Task: estimate the LAK on r²SCAN geometries result for an In atom (bonded to 4 O; 3.85 Å from the defect) at an O vacancy with one H 2.6 Å away (charge -1; as H on metal; the missing O was bonded to 3 In; the metals nearest to the vacant site are In at 1.7 Å, In at 1.8 Å, In at 2.3 Å, In at 3.1 Å and Ga at 3.4 Å) in amorphous InGaZnO_x (In/Ga/Zn molar ratio 2/1/1) (remark: such values missed their lab check, which had only other elements; a learned potential made the glass; it may ionize in a larger cell; metals trap two of the electrons, and in HSE06 such forms are almost never as stable as charge +1).
Answer: ¹¹⁵In quadrupolar coupling constant C_Q 145 MHz

Q: What does HSE06 on r²SCAN geometries give for a Ga atom (bonded to 4 O; 2.32 Å from the defect) at interstitial H (charge -1; as a hydroxyl; nearest metals Ga at 2.3 Å, Zn at 2.5 Å, Zn at 2.8 Å, Ga at 2.9 Å and In at 2.9 Å) in amorphous In-Ga-Zn oxide (In:Ga:Zn = 2:3:1) (remark: such values missed their lab check; a learned potential made the glass; it may ionize in a larger cell; metals trap two of the electrons, and in HSE06 such forms are almost never as stable as charge +1)?
A: The ⁷¹Ga NMR quadrupolar coupling parameter C_Q is 12.0 MHz.

Q: What does PBEsol ΔSCF on r²SCAN+rVV10 geometries give for an O atom (bonded to H and C) of intact adsorbed HCOOH on clean bixbyite In<sub>2</sub>O<sub>3</sub>(111) surface (coverage 0.56 per nm²) (remark: not checked against measurements; at best metastable, as a reacted form is lower; a bond of the surface opens)?
A: The O 1s core-electron binding energy shift (ΔCEBE) relative to the O with bonded neighbours H and C in HCOOH vapour is -3.51 eV.

Q: What does r2SCAN give for Pt_W substitutional defect in amorphous W<sub>39</sub>Si<sub>23</sub>N<sub>38</sub> (mean over sites) (remark: a learned potential made the glass)?
A: The atoms-in-molecules (AIM) charge on Pt is -0.74 e, the V<sub>B</sub>(Pt) is 19.7 Å³, the local magnetic moment of Pt is 0 Bohr magnetons and the shortest interatomic distance from Pt is 2.17 Å.

Task: estimate the HSE06 on r²SCAN geometries result for the V_Ga defect at the 90° Shockley partial with Ga core in GaSb [F-43m, #216] (Burgers vector 1/6⟨112⟩, line along ⟨110⟩, glide plane (111), core structure: glide set, with the double-period reconstruction, one defect per 17.3 Å of line) (remark: not checked against measurements; an electronic state is unsure).
Answer: lowest-formation-energy charge state in the dislocation core, E<sub>F</sub> at midgap 1 e, stable q (bulk site, E<sub>F</sub> − E<sub>V</sub> = E<sub>g</sub>/2) -3 e, charge transition level ε(0/-1) in the bulk, relative to the VBM 0.11 eV, charge transition level ε(-1/-2) in the bulk, relative to the VBM 0.21 eV and charge transition level ε(-2/-3) in the bulk, relative to the VBM 0.38 eV

Task: estimate the HSE06 result for a complex of a C dopant on an O site and a Cu interstitial defect in α-quartz SiO<sub>2</sub> (net spin 1 μB at charge 0 and 0 μB at charge -1, in a metastable form at charge 0) (remark: such energies were too low in their lab check).
Answer: vertical emission energy for recombination of a conduction band electron with the defect in charge state 0 2.19 eV, vertical optical transition energy for electron ionization at q = -1 4.78 eV, classical (Franck-Condon) emission energy for radiative hole capture at charge -1 3.04 eV and E<sub>abs</sub> for hole photoemission to the valence band from q = 0 (vertical) 5.64 eV

Task: estimate the r²SCAN+rVV10 result for the reaction Si-O + NH3 → Si-NH2 + H-O of one molecule with one Si-O bond in TiSi<sub>2</sub>O<sub>6</sub> (amorphous) (at one 1.66 Å bond picked for a low transition state, with the attacked Si bonded to 4 O, and the leaving O to 1 Si and 1 Ti at an angle of 142° to the bond) (remark: barely checked against measurements; a learned potential made the glass; other bonds change too; probably about 0.2 eV too low, to judge by coupled cluster on molecules; the search is unsure in glasses with a metal; the highest of 2 saddles; next to no barrier is left with zero-point energy).
Answer: barrier height from the molecule's lowest-energy configuration adjacent to the bond 0.03 eV

Q: What does RPBE on r²SCAN geometries give for a Rh interstitial defect in NbN [P-6m2, #187] (remark: not checked against measurements)?
A: The solution energy of Rh relative to bulk Rh is 9.56 eV.

Task: estimate the r²SCAN+rVV10 result for a 4-atom Co cluster on bare wurtzite ZnO(10-10) (unreacted with the surface) (remark: this method missed its lab check; rests on an intact structure that is metastable against reacting with the surface; the flat form isn't level).
Answer: energy change on going from the flat-lying to the heaped or upright form 0.22 eV

Q: What does r2SCAN give for Ge_P at the P core of the 90° Shockley partial dislocation in InP [F-43m, #216] (Burgers vector 1/6⟨112⟩, line along ⟨110⟩, glide plane (111), core structure: glide set, with the double-period reconstruction, one defect per 16.7 Å of line) (remark: this method missed its lab check in Si; includes the potential of a charged line, which depends on the cell)?
A: The defect–dislocation binding energy at E<sub>F</sub> = E<sub>V</sub> + 0.49 eV, positive for attraction is 1.01 eV and the defect–dislocation binding energy at E<sub>F</sub> = E<sub>V</sub> + 1.03 eV, positive for attraction is 1.01 eV.

Task: estimate the r2SCAN result for an O atom (bonded to 2 In and 1 Zn; 3.20 Å from the defect) at interstitial H (charge +1; as a hydroxyl; nearest metals Ga at 2.3 Å, Ga at 2.6 Å, In at 2.8 Å, Zn at 2.9 Å and In at 3.0 Å) in a-InGaZnO<sub>4</sub> obtained at a quenching rate of 3 K ps⁻¹ (remark: not checked against measurements; a learned potential made the glass; includes a lasting rearrangement of the glass; without the cell's charged background, about 0.2 eV higher per unit of positive charge; with the core hole its sign may differ).
Answer: initial-state ΔBE(O 1s) vs. the O mean in the defect-free film -0.63 eV and defect-induced initial-state shift in the O 1s binding energy of the same atom -0.14 eV

Task: estimate the r²SCAN-D4//ωB97X-D3(BJ) result for the homogeneous gas reaction MoOCl<sub>3</sub> + SiCl<sub>3</sub> → MoOCl<sub>2</sub> + SiCl<sub>4</sub> (abstraction route) (remark: the same calculation in ωB97M-V missed its lab check on transition metals' reaction enthalpies).
Answer: enthalpy change of the reaction at 298 K -97.6 kJ mol⁻¹

Q: What does PBEsol on HSE06 geometries give for a complex of a Nb dopant on a Zr site and an O vacancy in monoclinic ZrO<sub>2</sub> (charge +2, spin 1/2, on the O site with 3 Zr at a mean 2.09 Å, about C1 symmetry, nucleus: O with 2 Zr at 2.04 to 2.15 Å and 1 Nb at 2.10 Å, 2.1 Å from the atom with the most spin)?
A: The isotropic part of the ¹⁷O hyperfine tensor is 3.12 MHz, the ¹⁷O anisotropic hfi parameter (A∥ − a)/2 is -3.39 MHz, the ¹⁷O quadrupole coupling constant is 1.90 MHz and the Voronoi spin population of the atom is 0.045 electrons.

Task: estimate the r²SCAN ΔSCF on r²SCAN+rVV10 geometries result for a surface Hf atom (bonded to 5 O, and to F of the adsorbate; 0.9 Å below the adsorbate-free surface's top heavy atom; one of 3 alike) beside reacted ClF3 (split into ClF (on O) and 2 × F (on Hf)) on clean monoclinic HfO<sub>2</sub>(001) surface (coverage 0.95 per nm²) (remark: its lab check passed, but had no case like this; the surface is metastable, as it has a lower form; its calibration, in a metal, may not carry over; other products may be lower; less sure for a transition metal in a compound).
Answer: binding energy E<sub>b</sub> of the hafnium 4f7/2 level with respect to the vacuum level of the surface without adsorbates (calibrated to one measured line) 22.28 eV

Q: What does r2SCAN give for a Zn atom (bonded to 4 O; 1.87 Å from the defect) at an O vacancy (charge +2; the missing O was bonded to 4 Zn; nearest metals Zn at 1.9 Å, Zn at 2.0 Å, Zn at 2.3 Å, Zn at 2.4 Å and Ga at 2.9 Å) in gallium zinc oxide (amorphous, 1 Ga per 5 Zn) (remark: such values missed their lab check; a learned potential made the glass)?
A: The ⁶⁷Zn quadrupole coupling C_Q (eQV_zz/h) is -28.9 MHz and the EFG tensor asymmetry is 0.59.

Q: What does HSE06 give for Y on Sb's site in BiSbTe3 [P2/m] (an ordered alloy)?
A: The closest yttrium–tellurium distance, charge state 0 is 3.08 Å and the displacement of Y from the lattice site in charge state 0 is 0.12 Å.

Q: What does PBEsol on r²SCAN geometries give for the recoil ejection of S from the surface of (110)-oriented copper with 8.4 × 10¹⁴ sulfur atoms/cm² added to its bare surface (kick along the outward normal to the S atom, which has 4 S-Cu bonds to the surface and is outermost, 0.72 nm² cell at 0 K) (remark: the same calculation in r2SCAN missed its lab check on differences between elements' cohesive energies)?
A: The frozen-geometry removal energy E<sub>rem</sub> of neutral S is 5.33 eV.

Q: What does r2SCAN give for a Sb dopant on a N site in AlN (net spin 0 μB at charge 0 and 1 μB at charge -1) (remark: one charge would lose its carrier to a band)?
A: The mass-weighted atomic displacement between the relaxed 0 and -1 charge states is 2.32 amu^½ Å and the peak atomic displacement for the 0/-1 charge-state pair is 0.19 Å.

Task: estimate the ωB97X-D3(BJ) result for the product complex of the gas-phase ligand exchange BBr3 + Al(N(CH3)2)3 → BBr2N(CH3)2 + Al(N(CH3)2)2Br (singlet).
Answer: Al–Br separation for the bond created by the reaction 2.27 Å and Al–Br Mayer BO (bond made in the reaction) 1.13

Q: What does r²SCAN+rVV10 give for a short-circuited Ru(0001)/wurtzite Al<sub>0.67</sub>Sc<sub>0.33</sub>N(0001)/Ru(0001) capacitor (8 cation planes thick, ordered alloy with zigzag chains of the rarer cation, hcp Ru strained to fit the film, abrupt single-domain model, with 1 N added for each outermost cation at its top interface, polarized toward the top interface, planes counted from the interface that the polarization points away from) (remark: not checked against measurements)?
A: The average cation charge from Bader analysis in cation layer 1 is 2.20 e, the average cation charge from Bader analysis in cation layer 2 is 2.23 e, the average cation charge from Bader analysis in cation layer 3 is 2.23 e, the average cation charge from Bader analysis in cation layer 4 is 2.23 e, the average cation charge from Bader analysis in cation layer 5 is 2.23 e and the average cation charge from Bader analysis in cation layer 6 is 2.23 e.

Task: estimate the LAK on r²SCAN geometries result for an H atom (neighbours Ga at 1.56 Å (which has 3 O), Ga at 2.17 Å (5 O); nearest O at 2.47 and 2.60 Å) at an O vacancy holding one H (charge 0; as H on metal; the missing O was bonded to 4 Ga; nearest metals Ga at 1.7 Å, Ga at 2.2 Å, Ga at 2.2 Å, Ga at 2.3 Å and Ga at 3.4 Å) in a-Ga<sub>2</sub>O<sub>3</sub> (remark: not checked against measurements; a learned potential made the glass; this form is never the stable one in HSE06).
Answer: isotropic hyperfine coupling a<sub>iso</sub>(¹H) 38.9 MHz, A<sub>min</sub>(¹H) (hyperfine principal value of smallest magnitude) 32.2 MHz, ¹H hyperfine coupling tensor principal component (intermediate in magnitude) 32.6 MHz and principal ¹H hyperfine coupling constant of greatest magnitude 51.7 MHz

Q: What does r2SCAN give for a near-interface V_Ga-H defect in an Al<sub>2</sub>SiO<sub>5</sub>/GaN(0001) stack (3.5 Å into the GaN from interface 1, the Ga face, (0001), of GaN against Al2SiO5) (remark: one site in one model; shallow levels aren't counted; the defect moves or rebonds away from this site; includes a wider rearrangement of the stack; a more oxidized form may be more stable)?
A: The equilibrium charge state with E<sub>F</sub> = E<sub>VBM</sub> of GaN is 4 e and the most stable defect charge when the Fermi energy is at the bottom of the GaN conduction band is -2 e.

Task: estimate the DD-PBE0 on HSE06 geometries result for a complex of a B dopant on a Si site and a S dopant on a C site in 4H-SiC [P6<sub>3</sub>mc, #186] (4H polytype, charge 0, spin 1/2, on the hexagonal site of C and the hexagonal site of Si, about Cs symmetry, nucleus: Si with 4 C at 1.88 to 1.89 Å, 5.65 Å from the atom with the most spin) (remark: the cell is far too small for this state; sensitive to the k-mesh; rough, as it's sensitive to the k-mesh; the isotropic part lacks core polarization).
Answer: isotropic hyperfine interaction with the ²⁹Si nucleus -28.9 MHz and ²⁹Si dipolar hyperfine coupling T (A∥ = a<sub>iso</sub> + 2T) -0.83 MHz

Q: What does LAK ΔSCF on r²SCAN geometries give for an In atom (with a share of the trapped electrons; neighbours O at 2.17, 2.25, 2.30, 2.32 and 2.45 Å; nearest metal Zn at 2.79 Å; 3.53 Å from the defect) at interstitial H (charge -1; as a hydroxyl; nearest metals Zn at 2.4 Å, In at 2.6 Å, In at 2.6 Å, In at 2.7 Å and In at 2.9 Å) in indium zinc oxide (amorphous, 5 In per 1 Zn) (remark: not checked against measurements; a learned potential made the glass; metals trap two of the electrons, and in HSE06 such forms are almost never as stable as charge +1; includes a lasting rearrangement of the glass; without the cell's charged background, about 0.2 eV higher per unit of positive charge)?
A: The XPS chemical shift ΔE<sub>b</sub> of the In 3d level relative to its mean in the defect-free film is -0.18 eV.